Simulation summary

1. RhOF in #31: HSE06 hybrid DFT calculated least direct gap 2.26 eV
2. Cs3TlV2O6F2 in #164: HSE06 hybrid DFT calculated least direct gap 4.80 eV
3. Zn2GeS4 in #82: HSE06 hybrid DFT calculated least direct gap 3.15 eV
4. NaNO2 in #44: r2SCAN+rVV10 calculated least direct gap 2.98 eV; vs experiment: optical gap 3.14 eV (293 K)
5. KZnP in #198: HSE06 hybrid DFT calculated least direct gap 2.28 eV
6. layered LiRhO2 in #166: HSE06 hybrid DFT calculated least direct gap 3.40 eV
7. RaBaMgH6 in #156: HSE06 hybrid DFT calculated least direct gap 3.90 eV
8. Ag2Pt2O3 in #141: HSE06 hybrid DFT calculated least direct gap 1.46 eV
9. Cu2HfCl6 in #147: HSE06 hybrid DFT calculated least direct gap 3.59 eV
10. LuO(OH) in #31: HSE06 hybrid DFT calculated least direct gap 6.30 eV
11. LaScSe3 in Pnma, no spin: r2SCAN+rVV10 calculated least direct gap 1.62 eV
12. BaSnN2 in #122: HSE06 hybrid DFT calculated least direct gap 2.51 eV